Q: What does LDA give for Mg2Ag5Al (Pbam, #55)?
A: The bulk modulus is 106 GPa.

Q: What does GGA-PBEsol give for Cr3GaC2 (P6_3/mmc, #194)?
A: The bulk modulus is 208 GPa.

Task: estimate the r²SCAN result for Y3ScO6 (Ia-3, #206).
Answer: bulk modulus 153 GPa

Q: What does r²SCAN give for La3Mg7In4 (C2/m, #12)?
A: The bulk modulus is 47 GPa.

Q: What does r²SCAN give for NaNd4Se5 (I4/m, #87)?
A: The bulk modulus is 67 GPa.

Q: What does r²SCAN give for Ni6Cd2CN (P4/mmm, #123)?
A: The bulk modulus is 203 GPa.

Q: What does GGA-PBEsol give for Ti16GaSi31 (C2)?
A: The bulk modulus is 152 GPa.

Q: What does r²SCAN give for MnCdBi (P4/nmm, #129)?
A: The bulk modulus is 49 GPa.

Task: estimate the r²SCAN result for SmNiZn2 (Cmcm, #63).
Answer: bulk modulus 88 GPa

Q: What does r²SCAN give for BaPd6Ga4 (P-6m2)?
A: The bulk modulus is 121 GPa.

Q: What does r²SCAN give for Mn5Co (Cmmm, #65)?
A: The bulk modulus is 97 GPa.

Task: estimate the r²SCAN+U+rVV10 result for MnV2O5 (Cmcm, #63).
Answer: bulk modulus 171 GPa